{"compound": "TiTa5Nb2", "space_group": "I4/mmm", "method": "r²SCAN", "remark": "metallic, and in good metals electrons carry most of the heat", "bulk modulus divided by modulus of rigidity": 3.38, "longitudinal sound velocity [km/s]": 4.41, "vt [km/s]": 2.03, "vm [km/s]": 2.29, "Debye temp. [K]": 260, "glass limit of κ_lat [W m-1 K-1]": 0.69}